| Compound | Space group | System | Method | Remark | Result |
|---|---|---|---|---|---|
| C4H20B4Cl2N2O6 | P-1 | at 3 GPa | rVV10 | - | G_H 9.86 GPa; polycrystalline Young's modulus (Hill) 26.98 GPa; Hill-averaged Poisson ratio 0.368 |
| L12 AgCu3 | Pm-3m | - | SevenNet-l3i5 (machine-learned potential) | - | G_H 36.77 GPa; polycrystalline Young's modulus (Hill) 100.7 GPa; second-order elastic constant C11 151.6 GPa; second-order elastic constant C12 115.7 GPa; second-order elastic constant C44 59.27 GPa; Hill-averaged Poisson ratio 0.369 |
| ScMg2N | R-3m | - | DFT-LDA | - | G_H 29.71 GPa; polycrystalline Young's modulus (Hill) 77.84 GPa; second-order elastic constant C11 169.4 GPa; second-order elastic constant C12 45.32 GPa; second-order elastic constant C13 26.09 GPa; second-order elastic constant C33 103.0 GPa |
| Mn2P | P63/mmc | - | PET-OMat-S (machine-learned potential) | - | G_H 88.53 GPa; polycrystalline Young's modulus (Hill) 223.5 GPa; second-order elastic constant C11 245.8 GPa; second-order elastic constant C12 97.12 GPa; second-order elastic constant C13 110.5 GPa; second-order elastic constant C33 288.2 GPa |
| ordered InP0.875Sb0.125 | P-4m2 | - | DFT (PBEsol) | - | G_H 30.29 GPa; polycrystalline Young's modulus (Hill) 78.28 GPa; second-order elastic constant C11 110.0 GPa; second-order elastic constant C12 29.08 GPa; second-order elastic constant C13 49.61 GPa |
| Cu13Co2 | C2/m | - | EAM (force field) | - | G_H 51.70 GPa; polycrystalline Young's modulus (Hill) 137.4 GPa; Hill-averaged Poisson ratio 0.329; polycrystalline longitudinal sound velocity 4.769 km s⁻¹; shear sound speed (polycrystalline) 2.409 km s⁻¹; Debye characteristic temperature from elastic data 353.9 K |
| YPd2Mg3 | P6/mmm | - | MACE-MPA-0 (machine-learned potential) | - | G_H 30.47 GPa; polycrystalline Young's modulus (Hill) 78.76 GPa; second-order elastic constant C11 92.89 GPa; second-order elastic constant C12 43.30 GPa; second-order elastic constant C13 46.63 GPa; second-order elastic constant C33 113.8 GPa |
| AgIn2AsSe2 | I-4m2 | - | r2SCAN meta-GGA | - | G_H 17.38 GPa; polycrystalline Young's modulus (Hill) 47.02 GPa; second-order elastic constant C11 85.49 GPa; second-order elastic constant C12 30.11 GPa; second-order elastic constant C13 45.19 GPa; second-order elastic constant C33 67.77 GPa |
| InCuBr4 | I-4 | - | AM05 | - | G_H 4.21 GPa; polycrystalline Young's modulus (Hill) 10.02 GPa; second-order elastic constant C11 8.47 GPa; second-order elastic constant C12 0.98 GPa; second-order elastic constant C13 5.62 GPa |
| GaV2Si | P63/mmc | - | PET-OMAD-S (machine-learned potential) | - | G_H 71.16 GPa; polycrystalline Young's modulus (Hill) 180.3 GPa; second-order elastic constant C11 188.8 GPa; second-order elastic constant C12 63.47 GPa; second-order elastic constant C13 123.1 GPa; second-order elastic constant C33 188.9 GPa |
| Ga2In2Au7 | C2/m | - | PET-OMAD-S (machine-learned potential) | - | G_H 13.96 GPa; polycrystalline Young's modulus (Hill) 39.92 GPa; Hill-averaged Poisson ratio 0.430; polycrystalline longitudinal sound velocity 2.877 km s⁻¹; shear sound speed (polycrystalline) 1.010 km s⁻¹; Debye characteristic temperature from elastic data 127.5 K |
| Au3RhHf2 | P4mm | - | PET-MAD-S 1.6 (machine-learned potential) | - | G_H 48.53 GPa; polycrystalline Young's modulus (Hill) 132.0 GPa; second-order elastic constant C11 178.9 GPa; second-order elastic constant C12 153.3 GPa; second-order elastic constant C13 127.5 GPa; second-order elastic constant C33 247.7 GPa |
| AlGaInSb3 | Cm | - | DFT (PBEsol) | - | G_H 26.58 GPa; polycrystalline Young's modulus (Hill) 67.58 GPa; Hill-averaged Poisson ratio 0.271; theoretical Vickers hardness (H_v, empirical model) 4.013 GPa; polycrystalline longitudinal sound velocity 4.032 km s⁻¹ |
| In2Al3AsBi4 | R3m | on the lattice of In2Al3AsSb4 | r2SCAN meta-GGA | - | G_H 23.35 GPa; polycrystalline Young's modulus (Hill) 62.16 GPa; second-order elastic constant C11 97.36 GPa; second-order elastic constant C12 46.76 GPa; second-order elastic constant C13 39.18 GPa; second-order elastic constant C33 106.4 GPa |
| Cu6LuO8 | Fm-3m | - | SevenNet-l3i5 (machine-learned potential) | - | G_H 34.43 GPa; polycrystalline Young's modulus (Hill) 95.47 GPa; second-order elastic constant C11 182.0 GPa; second-order elastic constant C12 119.3 GPa; second-order elastic constant C44 36.61 GPa; Hill-averaged Poisson ratio 0.387 |
| chalcopyrite InAgSe2 | - | - | DFT (PBEsol) | - | G_H 14.30 GPa; polycrystalline Young's modulus (Hill) 39.43 GPa; second-order elastic constant C11 65.62 GPa; second-order elastic constant C12 48.75 GPa; second-order elastic constant C13 48.32 GPa; second-order elastic constant C33 64.53 GPa |
| LuAlCl6 | C2 | - | PET-OMAD-S+D3(BJ) (machine-learned potential) | - | G_H 8.31 GPa; polycrystalline Young's modulus (Hill) 20.99 GPa; Hill-averaged Poisson ratio 0.263 |
| Al2Zr5C3 | R-3m | - | PET-OMAD-S (machine-learned potential) | - | G_H 83.22 GPa; polycrystalline Young's modulus (Hill) 204.1 GPa; second-order elastic constant C11 250.1 GPa; second-order elastic constant C12 75.97 GPa; second-order elastic constant C13 68.06 GPa; second-order elastic constant C33 199.8 GPa |
| Bi2SSe2 | R3m | - | rev-vdW-DF2 | - | G_H 21.91 GPa; polycrystalline Young's modulus (Hill) 54.51 GPa; second-order elastic constant C11 84.59 GPa; second-order elastic constant C12 24.31 GPa; second-order elastic constant C13 21.68 GPa |
| GaLu2Si2 | Immm | - | PET-OMat-S (machine-learned potential) | - | G_H 55.78 GPa; polycrystalline Young's modulus (Hill) 138.7 GPa; Hill-averaged Poisson ratio 0.243; polycrystalline longitudinal sound velocity 4.480 km s⁻¹; shear sound speed (polycrystalline) 2.611 km s⁻¹; Debye characteristic temperature from elastic data 321.4 K |
| FeLiSe2 | I-42d | - | MACE-MPA-0 (machine-learned potential) | not the ground state | G_H 7.79 GPa; polycrystalline Young's modulus (Hill) 21.43 GPa; second-order elastic constant C11 36.16 GPa; second-order elastic constant C12 27.40 GPa; second-order elastic constant C13 25.43 GPa; second-order elastic constant C33 31.23 GPa |
| In3ScC3 | P63/mmc | - | DFT (PBEsol) | - | G_H 73.79 GPa; polycrystalline Young's modulus (Hill) 185.0 GPa; second-order elastic constant C11 257.8 GPa; second-order elastic constant C12 112.7 GPa; second-order elastic constant C13 59.47 GPa |
| ScBiOS2 | P4/nmm | - | vdW-DF-cx | - | G_H 34.89 GPa; polycrystalline Young's modulus (Hill) 91.41 GPa; second-order elastic constant C11 148.4 GPa; second-order elastic constant C12 68.84 GPa; second-order elastic constant C13 45.66 GPa; second-order elastic constant C33 115.8 GPa |
| Ga4In3BAs8 | P3m1 | - | PET-OMAD-S (machine-learned potential) | - | G_H 30.57 GPa; polycrystalline Young's modulus (Hill) 78.83 GPa; second-order elastic constant C11 100.3 GPa; second-order elastic constant C12 45.76 GPa; second-order elastic constant C13 32.98 GPa; second-order elastic constant C33 140.0 GPa |